Calculated properties

crystal & space group & case & theory & remark & result \\
\hline
pristine Ru(0001) slab & - & band of the twist of CH2 bonded to C and two Ru (one mode per cell) at the reacting site after the step Et* → CH2=CH2* + H* (earlier: Et is adsorbed alone), lateral cell size 1.0 nm² & rev-vdW-DF2 & such values missed their lab check in r2SCAN+rVV10; the product may have lower forms & band position (harmonic approximation) 822 cm^-1 \\
Si(100)-(2×1), with one H on each dimer atom & - & loss peak (mostly the Si-H stretch of SiH bonded to three Si) in the infrared difference spectrum (after less before, reacting groups only, field normal to the surface, 20 cm-1 line width) of the step Si-H* + B2H6 → Si-B2H5* + H2, 1.2 nm² cell & r2SCAN+rVV10 & the product may have lower forms & band position (harmonic approximation) 2156 cm^-1 \\
α-cristobalite SiO₂(101) slab bearing 4.9 single silanols (≡Si-OH) per square nanometer of surface & - & band of the O-H stretch of weakly hydrogen-bonded OH bonded to Hf and Si (one mode per cell) at the reacting site after the step O-HfCl3* + H2Se → O-HfCl2(SeH)* + HCl (earlier: HfCl4 binds at O-H and loses Cl as HCl), lateral cell size 1.6 nm² & r2SCAN+rVV10 & such values missed their lab check in r2SCAN+rVV10; the product may have lower forms & band position (harmonic approximation) 3562 cm^-1; harmonic vibrational frequency upon H-to-D isotopic substitution 2593 cm^-1 \\
Si0.5Ge0.5(100)-(2×1), with one H on each dimer atom & - & band of the symmetric N-C stretch of CH3 bonded to N (3 modes per cell) at the reacting site after the step Si-H* + Hf(NMe2)4 → Si-Hf(NMe2)3* + HNMe2, 1.2 nm² cell & GGA-PBEsol & one random arrangement of the alloy; the product may have lower forms & intensity-weighted harmonic frequency ΣI_iω_i/ΣI_i 952 cm^-1 \\
zincblende gallium phosphide & No. 216 & H at an interstitial site neighboring a substitutional N impurity at the P site, charge +1, C3v symmetry, local vibrational mode: the 2nd highest of 4, a bend or wag of H across its bond to N, 2-fold degenerate & HSE06 at r2SCAN's lattice & - & vibrational wavenumber in the harmonic approximation using a cell with 64 sites and a single k point 878 cm^-1 \\
zincblende cadmium telluride & - & substitutional P impurity at the Te site neighboring a substitutional Cl impurity at the Te site, charge 0, Cs symmetry, local vibrational mode: the 2nd highest of 4 & RPBE at r2SCAN's lattice & - & vibrational wavenumber in the harmonic approximation using a cell with 64 sites and a single k point 308 cm^-1 \\
zincblende gallium arsenide & - & substitutional Zn impurity at the Ga site neighboring a substitutional Si impurity at the Ga site, charge 0, Cs symmetry, local vibrational mode: the 3rd highest of 3 & r²SCAN & - & harmonic wavenumber ν̃ 367 cm^-1; vibrational wavenumber in the harmonic approximation using a cell with 64 sites and a single k point 370 cm^-1; harmonic vibrational frequency with silicon-30 substituted for the defect's silicon-28 atom 357 cm^-1 \\
bare Mo(110) & - & band of the wag of CH2 bonded to C and Ru (the higher in wavenumber of 2 such; one mode per cell) at the reacting site after the step Ru(dmbd)(CO)3 → Ru(dmbd)(CO)2* + CO* (dmbd = 2,3-dimethylbutadiene), 1.1 nm² cell & rev-vdW-DF2 & such values missed their lab check in r2SCAN+rVV10; the product may have lower forms & band position (harmonic approximation) 914 cm^-1 \\
hafnium oxide (HfO₂) & No. 29 & native O interstitial neighboring H at an interstitial site, charge -1, at a 3-fold site of O, C1 symmetry, local vibrational mode: the 3rd highest of 3, a bend or wag of H across its bond to O & r²SCAN & - & harmonic wavenumber ν̃ 912 cm^-1; harmonic LVM frequency with the defect's ¹⁶O replaced by ¹⁸O 910 cm^-1 \\
β-Si3N4(0001) with 6.0 NH2 and 6.0 NH per nm² & - & band of the antisymmetric Si-N stretch of N bonded to Hf and two Si (one mode per cell) at the reacting site before the step N-HfCl2(NH2)* + NH3 → N-HfCl(NH2)2* + HCl (earlier: HfCl4 binds at N-H and loses Cl as HCl, then NH3 replaces the grafted group's Cl with NH2, releasing HCl), 1.5 nm² cell & r2SCAN+rVV10 & such values missed their lab check in r2SCAN+rVV10 & band position (harmonic approximation) 1064 cm^-1; harmonic vibrational frequency upon H-to-D isotopic substitution 1063 cm^-1 \\
zinc-blende AlAs & F-43m & C on As's site next to Te on As's site, charge 0, Cs symmetry, local vibrational mode: the 3rd highest of 13 found about its light atoms, mainly a stretch of Al-C & PBEsol at r2SCAN's lattice & further local modes may be missing & vibrational wavenumber in the harmonic approximation using a cell with 64 sites and a single k point 610 cm^-1 \\
wurtzite GaN & P63mc & Sc on Ga's site next to interstitial Be, charge +2, Cs symmetry, local vibrational mode: the highest of 7, mainly a stretch of N-Be & PBEsol at r2SCAN's lattice & - & harmonic wavenumber ν̃ 895 cm^-1 \\
bixbyite In2O3 & Ia-3 & Mo on In's site next to N on O's site, charge +2, C1 symmetry, local vibrational mode: the 2nd highest of 4 found about its light atoms, mostly of atoms other than the defect's N & HSE06 at r2SCAN's lattice & its lab check passed, but had no case like this & harmonic wavenumber ν̃ 682 cm^-1 \\
(OH + H)/Ge(100)-(2×1) with one pair on every dimer and all pairs oriented alike along the row & - & band of the rock of CH3 bonded to C (mixed with the rock of CH2 bonded to C and N; the lower in wavenumber of 2 such; one mode per cell) at the reacting site after the step O-H* + Hf(NEtMe)4 → O-Hf(NEtMe)3* + HNEtMe, lateral cell size 1.3 nm² & GGA-PBEsol & the product may have lower forms & band position (harmonic approximation) 776 cm^-1 \\
CuAu-type In₀.₅Ga₀.₅As & - & substitutional Zn impurity at the Ga site neighboring a substitutional Si impurity at the Ga site, In and Ga in alternate (001) planes (the real alloy is mostly random), charge 0, Cs symmetry, local vibrational mode: the 3rd highest of 3 & r²SCAN & - & harmonic wavenumber ν̃ 346 cm^-1; vibrational wavenumber in the harmonic approximation using a cell with 64 sites and a single k point 341 cm^-1; harmonic vibrational frequency with silicon-30 substituted for the defect's silicon-28 atom 337 cm^-1 \\
cubic boron arsenide & No. 216 & substitutional C impurity at the As site neighboring a substitutional C impurity at the As site, charge 0, Cs symmetry, local vibrational mode: the 10th highest of 12 found about its light atoms, in a phonon gap & r²SCAN & its lab check passed, but had no case like this; the structure may be metastable in r2SCAN; a nearby empty level may soften the modes too much; further local modes may be missing & harmonic wavenumber ν̃ 406 cm^-1; harmonic vibrational frequency with carbon-13 substituted for both of the defect's carbon-12 atoms 399 cm^-1 \\
2H-tungsten disulfide & - & H at an interstitial site neighboring a substitutional Cl impurity at the S site, 2H polytype, at the measured lattice, charge -1, Cs symmetry, local vibrational mode: the 2nd highest of 5 & r²SCAN & - & harmonic wavenumber ν̃ 1344 cm^-1; harmonic vibrational frequency of the deuterated defect (H → D) 955 cm^-1 \\
hexagonal germanium dioxide & - & substitutional B impurity at the Ge site, charge -1, C2 symmetry, local vibrational mode: the 4th highest of 4, mostly of atoms other than the defect's B, in a phonon gap & r²SCAN & its lab check passed, but had no case like this & harmonic wavenumber ν̃ 428 cm^-1; harmonic LVM frequency for ¹⁰B instead of ¹¹B at the defect B site 429 cm^-1 \\
tetragonal tin monoxide & - & H at an interstitial site, charge +1, C1 but nearly Cs symmetry, local vibrational mode: the 2nd highest of 3, a bend or wag of H across its bond to O & PBEsol at r2SCAN's lattice & the structure may be metastable in r2SCAN & harmonic wavenumber ν̃ 983 cm^-1 \\
A-lanthanum oxide & - & substitutional N impurity at the O site neighboring a substitutional Al impurity at the La site, charge +4, at a 4-fold site of O, C1 symmetry, local vibrational mode: the 3rd highest of 6, mainly a stretch of O-Al & RPBE at r2SCAN's lattice & its lab check passed, but had no case like this & harmonic wavenumber ν̃ 744 cm^-1 \\
B4 zinc oxide & - & substitutional Si impurity at the Zn site neighboring a substitutional Ag impurity at the Zn site, charge +2, C1 symmetry, local vibrational mode: the 2nd highest of 4 & PBEsol at r2SCAN's lattice & its lab check passed, but had no case like this & harmonic wavenumber ν̃ 793 cm^-1 \\
zincblende indium phosphide & - & P-on-In antisite neighboring a substitutional N impurity at the P site, charge 0, C3v symmetry, local vibrational mode: the 3rd highest of 7 found about its light atoms & RPBE at r2SCAN's lattice & further local modes may be missing & vibrational wavenumber in the harmonic approximation using a cell with 64 sites and a single k point 362 cm^-1 \\
OH-terminated α-Al₂O₃(0001) with 15.3 bridging OH nm⁻² & - & band of the Al-O stretch of OH bonded to two Al (3 modes per cell) at the reacting site after the step O-H* + HfI4 → O-HfI3* + HI, lateral cell size 1.4 nm² & GGA-PBEsol & such values missed their lab check in r2SCAN+rVV10; the product may have lower forms; less sure, as it couples to atoms that were held & intensity-weighted harmonic frequency ΣI_iω_i/ΣI_i 666 cm^-1 \\
Ir(111), with a quarter layer of O in fcc hollows (2×2) & - & band of the twist of CH2 bonded to C and Ir (mixed with the bend of CH bonded to two C and Pt; one mode per cell) at the reacting site after the step Pt(MeCp)Me3 → C9H15Pt* + H* (Pt(MeCp)Me3 dissociates at a C-H bond of the ring's methyl), 1.0 nm² cell & r2SCAN+rVV10 & such values missed their lab check in r2SCAN+rVV10; the product may have lower forms & band position (harmonic approximation) 1071 cm^-1; harmonic vibrational frequency upon H-to-D isotopic substitution 816 cm^-1 \\
zinc-blende ZnS(110), with one H2S for each top Zn, a third of them split into SH and H & - & band of the wag of SH2 bonded to Zn (mixed with the rock of SH2 bonded to Zn; the lower in wavenumber of 2 such; one mode per cell) at the reacting site after the step S-H* + SiMe3(NMe2) → S-SiMe3* + HNMe2, 1.2 nm² cell & rev-vdW-DF2 & the product may have lower forms & band position (harmonic approximation) 506 cm^-1 \\
pristine W(110) slab & - & gain peak (mostly the symmetric C-H stretch of CH3 bonded to C) in the infrared difference spectrum (after less before, reacting groups only, field normal to the surface, 20 cm-1 line width) of the step EtSH → SEt* + H* (EtSH dissociates at a bond to H), lateral cell size 1.1 nm² & r2SCAN+rVV10 & such values missed their lab check in r2SCAN+rVV10; the product may have lower forms & band position (harmonic approximation) 3012 cm^-1 \\
cubic Y2O3 & Ia-3 & Si on Y's site next to a vacancy of O, charge -3, C1 symmetry, local vibrational mode: the only one, mainly a stretch of O-Si & RPBE at r2SCAN's lattice & its lab check passed, but had no case like this & harmonic wavenumber ν̃ 704 cm^-1 \\
amorphous InGaZnO₄ with a surface OH density of 6.9 nm⁻² & - & band of the O-H stretch of hydrogen-bonded OH bonded to Ga and In (one mode per cell) at the reacting site after the step O-H* + HfCl4 → O-HfCl3* + HCl, lateral cell size 1.2 nm² & r2SCAN+rVV10 & such values missed their lab check in r2SCAN+rVV10; one small patch, and a learned potential made the glass; the product may have lower forms & band position (harmonic approximation) 3249 cm^-1; harmonic vibrational frequency upon H-to-D isotopic substitution 2372 cm^-1 \\
2H-molybdenum disulfide & No. 194 & substitutional O impurity at the S site neighboring a substitutional Cl impurity at the S site, 2H polytype, at the measured lattice, charge 0, Cs symmetry, local vibrational mode: the 2nd highest of 3 & RPBE & - & harmonic wavenumber ν̃ 486 cm^-1 \\
pristine Rh(111) slab & - & band of the bend of CH bonded to two C and Rh (mixed with the C-C stretch of CH bonded to two C and Rh; the highest in wavenumber of 6 such; 2 modes per cell) at the reacting site after the step RuCp2 → Ru(C5H5)* + C5H5*, lateral cell size 1.0 nm² & rev-vdW-DF2 & such values missed their lab check in r2SCAN+rVV10; the product may have lower forms & intensity-weighted harmonic frequency ΣI_iω_i/ΣI_i 1337 cm^-1 \\